Computed values

We ran WC on aluminum replacing silicon in GeSi2O6 in C2 (1 of 8 replaced) and found that its total magnetic moment per cell is 1 Bohr magnetons and its highest spin moment of any atom is 0.224 Bohr magnetons.